DFT results

Calculations on an O vacancy (charge +1; the missing O was bonded to 1 Ga and 3 Zn; nearest metals Zn at 1.7 Å, Zn at 1.9 Å, Zn at 2.2 Å, Zn at 2.9 Å and Ga at 2.9 Å) in amorphous In-Ga-Zn oxide (In:Ga:Zn = 1:3:6) with r²SCAN (remark: not checked against measurements; a learned potential made the glass; this form is never the stable one in HSE06) yield an overall ESR hyperfine broadening from In, Ga and H nuclei (standard deviation σ) of 5.4 mT, an overall ESR hyperfine broadening from In, Ga and H nuclei (standard deviation σ, single dominant nucleus excluded) of 4.8 mT and an effective fraction of the ~150-atom cell over which the spin is delocalised (participation ratio) of 0.085.
Calculations on the reaction [C2H3O2]* + HfCl4 → Cl* + [C2H3O2]HfCl3* at a full inhibitor layer of acetic acid (bound by AcOH → C2H3O2* + ½ H2; 7.6 per nm²) on pristine Ru(0001) (cell footprint 1.57 nm²) with optB88-vdW//r2SCAN+rVV10 (remark: not checked against measurements; a chelated product may be lower; a product has no bond to the surface, and might desorb) yield a ΔE, separated reactants → adsorbed products of -0.83 eV.
With r2SCAN+rVV10, we obtain for the reaction GaCH3(g) → GaCH3* (adsorption of a growth species) on clean Si(001)-2×1, with its top layer of Ge (calculated in a cell of 2.36 square nanometers) (remark: its k-points omit Γ, so the gap may be too wide) a highest occupied level of the slab (before adsorption, relative to vacuum) of -5.35 eV, a lowest unoccupied level of the slab (before adsorption, relative to vacuum) of -4.47 eV, a highest occupied level of the slab (with the molecule adsorbed, relative to vacuum) of -5.12 eV and a lowest unoccupied level of the slab (with the molecule adsorbed, relative to vacuum) of -4.30 eV.
Calculations on *CHNH → *HCN + *H on NiSi2(111) (Si-terminated) with harmonic transition-state theory on optB88-vdW//rev-vdW-DF2 (remark: the same calculation in rev-vdW-DF2 missed its lab check on barriers) yield a log10 kf(200 °C) in s⁻¹ of -2.0, a log10 kf(300 °C) in s⁻¹ of 0.6, a log10 kf(400 °C) in s⁻¹ of 2.4 and a 300 °C reverse rate constant per site at unit coverages, log10(k/s⁻¹) of 1.7.
With HSE06 (partly with r2SCAN force constants) + T-matrix and Boltzmann transport, we obtain for H_N in cubic BN (charge state +2, free-carrier scattering neglected, defect concentration 1 × 10²⁰ cm⁻³) (remark: the same calculation in r2SCAN missed its lab check on dopants that give free carriers; the defect's scattering is probably a little low; from a small supercell, whose images affect the defect strongly; rough, as a distortion around the defect is nearly unstable) an average phonon-defect scattering rate at 3 THz of 0.53 ns⁻¹, an average phonon-defect scattering rate at 4 THz of 1.8 ns⁻¹, an average phonon-defect scattering rate at 6 THz of 13 ns⁻¹, an average phonon-defect scattering rate at 8 THz of 71 ns⁻¹, an average phonon-defect scattering rate at 12 THz of 220 ns⁻¹ and an average phonon-defect scattering rate at 16 THz of 110 ns⁻¹.
Calculations on the reaction Mo(MeCp)(CO)2(NO) → Mo(MeCp)(CO)(NO)* + CO (Mo(MeCp)(CO)2(NO) = dicarbonyl(methylcyclopentadienyl)(nitrosyl)molybdenum) on a-SiO2 (4.1 OH/nm²) (cell footprint 1.45 nm²) with ωB97M-V//r2SCAN+rVV10 (remark: not checked against measurements; one patch of a glass that a learned potential made; the slab has a lower form) yield a ΔE, separated reactants → adsorbed products of 0.09 eV, a reaction energy including product desorption, relative to the separated reactants of 0.22 eV and a desorption energy of the gaseous by-product of 0.14 eV.
Calculations on a freestanding (001)-oriented tetragonal HfO2 (P42/nmc) thin film with a thickness of 6 cation layers (indexing cell: 3.6 × 3.6 × 5.2 Å, surface substitution: O → 2 F, count on each face: 2 per 25 Å² cell) with HSE06 on r2SCAN+rVV10 geometries (remark: this method missed its lab check; it may have no barrier to the lower form; only metastable; the k-mesh can miss a band edge) yield an ionisation potential from the bulk valence band maximum averaged over the two faces of 9.53 eV.
With ωB97M-V//r2SCAN+rVV10, we obtain for the reaction SnH3* → SnH* + H2(g) (elimination from an adsorbed fragment; the group's H leaves with one of its own H atoms) at the two atoms of one dimer (Ge-SnH3 and Ge-H) on Ge(001)-(2×1) with all other surface sites capped by H (cell cross-section 2.56 nm² parallel to the surface) (remark: not checked against measurements; the surface rearranged as it relaxed) a reaction energy to the separated products of 0.68 eV, a reaction energy to the adsorbed products, before desorption of 0.59 eV and a desorption energy of the gaseous product of 0.09 eV.
With GGA-PBEsol, we obtain for boron at the Σ5 (310)[001] symmetric tilt grain boundary in fcc copper (Γ = 1/0.81 atoms/nm²) (remark: only its sign in r2SCAN was checked against measurements) a ΔW_sep per solute atom (Rice-Wang), solute at the most stable site of either fracture surface, negative for embrittlement of 0.63 eV.
With ωB97M-V//ωB97X-D3(BJ), we obtain for the gas-phase dissociative ionization e⁻ + SnMe3Et → SnMe3 + C2H5⁺ + 2 e⁻ (remark: not checked against measurements) an Eth (thermochemical, 0 K) of 10.79 eV.
Calculations on the gas-phase reaction cyclo[CH2CH2CH2CH2CH2CH2CHCH] → cyclo[CH2CH2CH2CHCH2CH2CHCH] + H with optB88-vdW//PBE0-D3(BJ) (remark: not checked against measurements) yield a molar reaction enthalpy at 298 K of 374.5 kJ mol⁻¹.
With optB86b-vdW on r2SCAN geometries, we obtain for Ti on Mo's site in Mo in Im-3m (remark: not checked against measurements) a heat of solution of Ti from bulk titanium of -0.91 eV.
Calculations on MoO2Cl2 adsorbed on a full inhibitor layer of 1,2-ethanedithiol (bound by ethanedithiol + NH2* → C2H5S2* + NH3; 3.4 per nm²), less one molecule per cell, on NH2/NH-terminated amorphous Si3N4 (4.3 NH2/nm², 4.3 NH/nm²) (cell footprint 1.16 nm²) with transition-state theory on optB88-vdW//r2SCAN+rVV10 (remark: not checked against measurements; one patch of a glass that a learned potential made; the reference layer relaxed to a lower form; the slab has a lower form; with estimated vibrations) yield an Arrhenius desorption activation energy of the intact molecule at 400 °C of 0.87 eV, a 250 °C rate constant for desorption as the intact molecule, as log10(k/s⁻¹) of 10.4 and a 400 °C rate constant for desorption as the intact molecule, as log10(k/s⁻¹) of 12.3.
Calculations on the first intermediate in the aqueous cleavage of the Si-O bond of Si(OSiH3)F2-OSiH3 (a cluster model of SiO2) by HF with H3PO4 (3 further explicit waters, etchant at 1 mol/L, its parts already together, associative path; at this point: adduct) with B3LYP-D4/C-PCM yield a Si–O distance to the leaving group of 1.682 Å.
Calculations on the gas-phase reaction Si(nPr)Cl3 + H2O → Si(nPr)Cl2(OH) + HCl with CCSD(T)//PBE0-D3(BJ) yield an enthalpy change of the reaction at 298 K of -17.2 kJ mol⁻¹.
With HSE06 on r2SCAN geometries, we obtain for an In atom (neighbours O at 2.13, 2.16, 2.28, 2.29 and 2.39 Å; nearest metal Ga at 3.21 Å; 1.94 Å from the defect) with the most spin in its sphere at an O vacancy (charge +1; the missing O was bonded to 3 In and 1 Ga; nearest metals In at 1.9 Å, In at 2.0 Å, Ga at 2.4 Å, In at 2.8 Å and Zn at 3.3 Å) in non-crystalline In–Ga–Zn oxide with [In]:[Ga]:[Zn] = 2:1:1 (remark: not checked against measurements; a learned potential made the glass; it may ionize in a larger cell; this method's Ga and In couplings were 30 to 70% too small in two measured radicals; the isotropic part lacks core polarization; this form is never the stable one in HSE06) an isotropic hyperfine parameter a for In-115 of 4307 MHz, a smallest-magnitude principal value of the ¹¹⁵In hyperfine tensor of 4237 MHz, an A_mid(¹¹⁵In) (hyperfine principal value of intermediate magnitude) of 4238 MHz and a ¹¹⁵In hyperfine coupling tensor principal component (largest in magnitude) of 4447 MHz.
With r2SCAN+rVV10, we obtain for the band of the Si-H stretch of SiH bonded to three Si (4 modes per cell) at the reacting site before the step Si-H* + RuCp2 → Si-Ru(C5H5)* + CpH on H-saturated Si(100)-2×1 (two H per dimer, one on each Si) (cell covering 1.2 square nanometres) an intensity-weighted centroid of the harmonic frequencies of 2157 cm^-1, a band position with Morse anharmonic correction of 2076 cm^-1 and a harmonic frequency with H replaced by D of 1552 cm^-1.
Calculations on TS1 for Si–Sn bond cleavage in SiH3-SnH3 (SiGeSn cluster model) by aqueous OH⁻ (3 further explicit waters, etchant at 1 mol/L, associative path; at this point: Si-O forms) with B3LYP-D4/C-PCM yield a Si–Sn distance to the leaving group of 2.564 Å, a modulus of the imaginary frequency ωi of 116 cm^-1, an interatomic distance r(Si-O) for the developing bond of 2.413 Å and an entering group–reaction centre–leaving group angle of 80 °.
With LAK, we obtain for Al2PtHf6 in P-62m (after r2SCAN structural relaxation) a G/A (ballistic) across (0001) of 0.899 ×10¹⁵ S/m², a G/A (ballistic) across (10-10) of 0.204 ×10¹⁵ S/m², a G/A (ballistic) across (11-20) of 0.205 ×10¹⁵ S/m² and a G/A (ballistic) across (10-11) of 0.813 ×10¹⁵ S/m².
Calculations on an unsupported 1.21-nm-thick nanosheet with (110) faces, made of Rh in Fm-3m (9 layers of atoms, upper face decorated with ordered chlorine adatoms (9.8 nm⁻²), J ∥ [1-10], T = 300 K) with r²SCAN (remark: not checked against measurements; magnetic here, unlike the bulk, perhaps spuriously; functionals differ widely on its moments; the adsorbed atoms are so close that they probably repel and overlap) yield a ballistic Landauer conductance per unit width at μ − EF = -0.2 eV of 24.7 G₀/nm, a ballistic Landauer conductance per unit width at μ − EF = -0.1 eV of 24.1 G₀/nm, a ballistic Landauer conductance per unit width at μ − EF = +0.1 eV of 24.7 G₀/nm and a ballistic Landauer conductance per unit width at μ − EF = +0.2 eV of 25.3 G₀/nm.
With r2SCAN on HSE06 geometries, we obtain for Si on Ga's site next to a vacancy of Ga in InGaZnO4 in P2/m (Ga and Zn ordered in rows, charge -1, spin 1/2, about C1 symmetry, nucleus: In with 6 O at 2.09 to 2.29 Å, 4.83 Å from the atom with the most spin) (remark: this charge is never the stable one; the isotropic part lacks core polarization) a Fermi contact hyperfine parameter a of ¹¹⁵In of -24.7 MHz and a ¹¹⁵In dipolar hyperfine coupling T (A∥ = A_iso + 2T) of 0.61 MHz.
With HSE06 (partly with r2SCAN force constants) + T-matrix and Boltzmann transport, we obtain for C on N's site in wurtzite AlN in P63mc (charge -1, no free-carrier scattering, 1e20 defects/cm³, averaged over directions) (remark: the same calculation in r2SCAN missed its lab check on dopants that give free carriers; the change in the bonds probably reaches beyond the atoms calculated) a phonon thermal conductivity at room temperature with the defect's mass mismatch but unchanged force constants of 339 W/(m·K).
Calculations on the As PKA in GaAs in F-43m (15.7 eV PKA bonded to 4 Ga, 144-atom supercell, 0 K, recoil along [0.75 0.4 1], 54° from the direction to a bonded neighbor, impact parameter 1.3 Å relative to the As atom 3.8 Å ahead, single trajectory) with r2SCAN molecular dynamics yield a number of arsenic vacancies remaining of 1, a number of gallium vacancies remaining of 0.00, a total number of atoms left in interstitial, off-lattice or antisite positions of 2, a like-atom replacement count of 0.00 and a final PKA distance d_final from its starting site of 5.0 Å.
With LDA, we obtain for perovskite-phase SrHfO3 with Sr and O vacancies (1 and 1, respectively, per 8 formula units) (lowest in energy of the configurations tested, no applied stress, space group Pm, referred to pseudocubic axes a ≤ b ≤ c) (remark: not checked against measurements; includes local shifts around the defects) a mean polar displacement Δ_Hf along a of 0.015 Å, a mean polar off-centring of hafnium along the b axis of 0.031 Å, a site-averaged Hf polar displacement δc of 0.000 Å and a P_ion (formal charges) of 5.9 μC cm⁻².